Simulation summary

[r2SCAN on r2SCAN+rVV10 geometries] 180° ferroelectric domain wall lying in the (10-10) plane of wurtzite Al0.500Ga0.500N, zigzag IDB* wall, 1 random configuration, cell size 216 sites (remark: not checked against measurements): EDW = 293 mJ/m², average domain wall migration barrier per unit area for a one-step advance of a flat wall = 552 mJ/m²
[DFT (PBEsol)] clean AlN(10-10) surface with an adsorbed Ru_5 cluster, unreacted with the surface (remark: the same calculation in r2SCAN+rVV10 missed its lab check; a larger cell may hold a lower, longer shape): energy of the heaped or upright form less the flat-lying form = 0.37 eV
[RPBE-D3//r2SCAN+rVV10] InMe3 adsorbed on 4H-SiC(0001), with one H on each top Si atom, adsorbed without dissociation, 1.02/nm² (remark: not checked against measurements): adsorbate binding energy Eb (more negative = stronger binding) = -0.42 eV
[HSE06 on r2SCAN geometries] am-InGaZnO4, Zn atom (bonded to 5 O and 1 H; to 6 O without the defect; 2.02 Å from the defect) at an O vacancy holding one H (charge -1; as H on metal; the missing O was bonded to 1 In, 2 Ga and 1 Zn; nearest metals Ga at 2.0 Å, Zn at 2.0 Å, Ga at 2.2 Å, In at 2.4 Å and Zn at 3.3 Å) (remark: such values missed their lab check; a learned potential made the glass; it may ionize in a larger cell; metals trap two of the electrons, and in HSE06 such forms are almost never as stable as charge +1): C_Q (e²qQ/h) of ⁶⁷Zn = -11.4 MHz
[HSE06-D3(BJ)//r2SCAN+rVV10] amorphous HfO2 surface with an OH density of 6.7 nm⁻², reaction O-H* + MoCl5 → O-MoCl4* + HCl at a full inhibitor layer of aniline (bound by aniline + OH* → C6H6N* + H2O; 4.2 per nm²), less one molecule per cell,, slab cell with a surface area of 1.19 nm² (remark: not checked against measurements; one patch of a glass that a learned potential made): ΔETS (vs. separated reactants) = -1.25 eV, ΔE‡ (from the adsorbed state) = 0.73 eV, change in transition-state energy on inhibition, inhibited minus uninhibited, most favourable site on each surface = 1.11 eV
[r2SCAN + Boltzmann transport with a constant relaxation time] hexagonal Pt2Ca [P6_3/mmc, no. 194], after r2SCAN structural relaxation (remark: this method missed its lab check on Hall coefficients for a constant mean free path; a component's sign depends on the scattering that is assumed): normal Hall coefficient at 295 K (low field along a, negative for n-type conduction) = -7.75 ×10⁻¹⁰ m³/C, ordinary weak-field Hall coefficient at 295 K with the field along the c axis (negative for electron-like carriers) = 3.82 ×10⁻¹⁰ m³/C, orientation-averaged normal Hall coefficient at 295 K (low field, negative for n-type conduction) = -3.90 ×10⁻¹⁰ m³/C
[DFT (PBEsol)] otherwise H-covered Ge(001)-2×1, with its top layer of Si, band of the bend of SiH bonded to Cl and two Ge (mixed with the wag of SiH2 bonded to two Ge; the lower in wavenumber of 2 such; one mode per cell) at the reacting site before the step Cl* + H* → HCl(g) (with both atoms from the first of two neighbouring top atoms that aren't dimerised (SiH-Cl and SiH-H); each site atom also has an outer H), 2.6 nm² cell: ω_harm = 620 cm-1
[LC-ωPBE-D3(BJ)/SMD//B3LYP-D4] the aqueous cleavage of the Y-O bond of YF2(H2O)-OY(OH)2(H2O) (a cluster model of Y2O3) by HCl, 3 further explicit waters, etchant at 1 mol/L, its parts already together, a path on which the metal first binds the new group (remark: this method missed its lab check; rough, as its top isn't a saddle; the metal has fewer neighbors than in many solids, so may react far more easily than its film; the metal may hold too few waters; ωB97M-V's barriers on metals are below measured ones; forms with a further bridge, which can be much lower, were left out): Gibbs free energy barrier at 25 °C (largest rise from the reactants or any preceding minimum) = 42.2 kJ/mol, base-10 logarithm of the per-bond Eyring rate in s⁻¹ at 25 °C and a pre-associated etchant concentration of 1 mol L⁻¹ = 5.4
[a collision-limit estimate on CCSD(T)//PBE0-D3(BJ) with Lindemann falloff] gas-phase reaction CH2CHNCH2 → CH2CNCH2 + H (remark: not checked against measurements): upper bound on the rate constant as log10(k/s⁻¹), 300 °C, 100 Pa N2 = -20.3
[r2SCAN with semicore states] amorphous mixed oxide of indium, gallium and zinc in the atomic proportions 5:1:6, Zn atom (bonded to 4 O at 1.96 to 2.10 Å), no defects, quench #4 (remark: such values missed their lab check; a learned potential made the glass): C_Q (e²qQ/h) of ⁶⁷Zn = 17.4 MHz
[transition-state theory on PBEsol with r2SCAN+rVV10's prefactor] isolated Au(ads) at step B (triangular microfacet) of Cu(111) (remark: the same calculation in r2SCAN+rVV10 missed its lab check on barriers): hopping rate per path for step descent at 25 °C = 21000 s⁻¹, hopping rate per path for step descent at 100 °C = 760000 s⁻¹, hopping rate per path for step descent at 250 °C = 4.6e+07 s⁻¹, hopping rate per path for step descent at 400 °C = 4.5e+08 s⁻¹
[transition-state theory on RPBE//r2SCAN+rVV10] Si(001)-(2×1):H, reaction Si3H8(g) + H* → Si2H5* + SiH4(g) (exchange with a surface group; the molecule's Si atom gives one of its own H atoms to the leaving group, and takes the surface's) at a surface Ge atom next to Si, lateral cell area of 2.36 nm² (remark: not checked against measurements): log10(rate/s⁻¹) per free site from the gas at 1 Torr, 400 °C = -14.3, log10(rate/s⁻¹) per free site from the gas at 1 Torr, 600 °C = -10.7, log10(rate/s⁻¹) per free site from the gas at 1 Torr, 800 °C = -8.3, log10(rate/s⁻¹) per free site from the gas at 1 Torr, 1000 °C = -6.7
[scalar-relativistic MP2] an isolated pair of neutral Fe and Cu atoms, lowest electronic state found, head-on collision, by centre-of-mass energy (remark: not checked against measurements): apsis of the collision at 3000 eV = 0.3738 Å
[ωB97X-D3(BJ)] TS of the addition channel leading to WH(O)(OH)Cl2 in the gas-phase reaction of WO2Cl2 with H2, singlet-state reaction: interatomic distance of the H–H bond undergoing cleavage = 1.09 Å, Mayer BO (H-H, breaking) = 0.34, W···H separation in the nascent bond = 1.86 Å, Mayer bond order of the forming W-H bond = 0.57, H···O separation in the nascent bond = 1.25 Å, Mayer bond order of the forming H-O bond = 0.37
[r2SCAN+rVV10//rev-vdW-DF2] an adlayer of atomic Si on Mo(111), 1.2 nm² cell (remark: lies above a mixture of thinner and denser layers in rev-vdW-DF2): average formation energy per adsorbed species at 2.5 per square nanometre, relative to SiH4 and H2 in the gas phase = -2.06 eV
[DFT (PBEsol)] tetragonal Cu2TlSe2 [I4/mmm, no. 139], after r2SCAN structural relaxation: specific Sharvin conductance, (001) plane = 0.176 ×10¹⁵ S/m², specific Sharvin conductance, (100) plane = 0.394 ×10¹⁵ S/m², specific Sharvin conductance, (110) plane = 0.400 ×10¹⁵ S/m², specific Sharvin conductance, (101) plane = 0.384 ×10¹⁵ S/m², specific Sharvin conductance, (111) plane = 0.395 ×10¹⁵ S/m²
[HISS] β-Si3N4, Fe at an interstitial site (Fe_i), overall spin moment 2 μB when the defect charge is 0, 3 μB when it is -1, metastable arrangement when it is 0 (remark: a lower electronic state was found; from an extrapolated curve; such barriers missed their lab check, and real ones can be far lower): classical barrier to hole trapping by the defect in charge state -1, from configuration-coordinate curves = 1.98 eV
[CCSD(T)//ωB97X-D3(BJ)] gas-phase ion-pair formation e⁻ + TaCl(OEt) → Ta(OEt)⁺ + Cl⁻ + e⁻ (remark: not checked against measurements; a ground state's spin is unsure): minimum energy thermochemically required for the reaction at 0 K = 8.34 eV
[rev-vdW-DF2] dissociation of adsorbed CH3NCH2 into adsorbed CH3NCH and adsorbed H on the Ru/Si-terminated (110) surface of CsCl-type RuSi (remark: not checked against measurements): reaction energy relative to isolated adsorbed species, without coadsorbate interactions = 0.08 eV
[RPBE] Ta_Cu substitutional defect at the (101) symmetric [010]-tilt grain boundary in θ-CuAl2, one impurity atom per 0.92 nm² (remark: not checked against measurements; a lower structure of the clean boundary exists; the solute relaxes over 1 Å off that site): E_seg at the most stable segregation site, relative to a substitutional site in bulk CuAl2 (negative if bound) = -0.41 eV
[PBE0-D3(BJ)] gaseous LuMe3: Lu-C bond length (central atom to ligand) = 2.293 Å, intrinsic atomic orbital charge on the central Lu = 1.41 e, QTAIM charge on the central Lu = 1.95 e
[r2SCAN+rVV10] surface-hydroxylated hexagonal La2O3(0001) with a rearranged, OH-bearing structure, after adsorption of 6.7 × 10¹⁴ HF molecules/cm², A = 1.20 nm² per surface cell (remark: a rebuilt layer, which a real surface needn't reach): mean QTAIM (Bader) atomic charge in the starting surface, surface La subsequently bonded to 1 added F = 2.11 e, post-modification mean Bader charge of surface La bound to 1 added F = 2.18 e, mean La–O back-bond length before modification, for back bonds that stay intact, surface La bonded to 1 of the added F = 2.459 Å, mean bond distance from surface La carrying 1 added F to its back-bonded O neighbours, intact bonds, after modification = 2.552 Å
[r2SCAN+rVV10] Tb-doped monoclinic ZrO2 (P21/c) with Tb on 6.25% of cation sites and charge-compensating vacancies on 1.56% of O sites, zero external stress, random alloy modelled by one Zr30Tb2O63 SQS (remark: not checked against measurements): pseudocubic lattice parameter, shortest axis = 5.170 Å, intermediate-length cell edge in the pseudocubic setting = 5.233 Å, longest pseudocubic lattice constant = 5.329 Å
[r2SCAN ΔSCF on r2SCAN+rVV10 geometries] pristine Al(111), surface Al atom (bonded to 6 Al, and to N of the adsorbate; 0.6 Å above the adsorbate-free surface's top heavy atom) beside the adsorbed product of the step Hf(NMe2)4 → Hf(NMe2)3* + NMe2*, coverage = 0.91/nm2 (remark: its lab check passed, but had no case like this; the product may have lower forms): Al 2p3/2 core-level binding energy relative to EF (calibrated against one experimental peak) = 72.77 eV, Al 2p3/2 CLS relative to the substrate component = 0.12 eV, initial-state part of BE(Al 2p3/2) − BE(substrate Al 2p3/2) = -0.02 eV, final-state contribution to the Al 2p3/2 core-level shift relative to the substrate peak = 0.14 eV